Simulation summary

r2SCAN+rVV10 gives Co-site Rh (Rh_Co) (site 2 of 3) in La₂Co₅B₄ [Fmmm, No. 69] (site fraction 1/15) a density of states N(E) averaged over approximately EF ± 0.4 eV of 0.420 states/eV per atom. DFT (r2SCAN) predicts that Si-site Sb (Sb_Si) (site 5 of 10) in Si₅C [Cm, No. 8] (5% Sb doping) has a density of states N(E) averaged over approximately EF ± 0.4 eV of 0.083 states/eV per atom. r2SCAN+rVV10 gives Pt₄NaNi₁₁ [Ama2, No. 40] (far configuration) a density of states N(E) averaged over approximately EF ± 0.4 eV of 1.027 states/eV per atom, a spin polarization ratio near the Fermi energy of -69.60 %, a net spin magnetization integrated over the cell of 20.82 μB, a maximum atom-resolved spin moment of 0.984 μB and a pair interaction energy E_int (negative values indicate attraction) of 0.034 eV. hybrid DFT (HSE06) predicts that Ir-site Ru (Ru_Ir) in TiIr₂Al₈ [Immm, No. 71] (site fraction 1/6) has a density of states N(E) averaged over approximately EF ± 0.4 eV of 0.256 states/eV per atom. DFT (r2SCAN) gives Fe-site Pb (Pb_Fe) (next to 4 Fe and 4 Si) in Fe₃Si [Fm3̄m, No. 225] (site fraction 1/24) a density of states N(E) averaged over approximately EF ± 0.4 eV of 0.588 states/eV per atom, a spin polarization ratio near the Fermi energy of -36.89 %, a net spin magnetization integrated over the cell of 52.91 μB and a maximum atom-resolved spin moment of 2.769 μB. vdW-DF3-opt1 gives Pt-site Ir (Ir_Pt) in Y₄PtAl₃ [Pmm2, No. 25] (site fraction 1/4) a density of states N(E) averaged over approximately EF ± 0.4 eV of 0.862 states/eV per atom. DFT-PBEsol predicts that a neutral Ge vacancy in Zr4Co7Ge6 [Im-3m] (34-atom cell) has a density of states N(E) averaged over approximately EF ± 0.4 eV of 0.639 states/eV per atom. TASK predicts that Bi substituting for S in Sn3Ge2S2Se8 [P-3m1] (1 in 6) has a density of states N(E) averaged over approximately EF ± 0.4 eV of 0.305 states/eV per atom.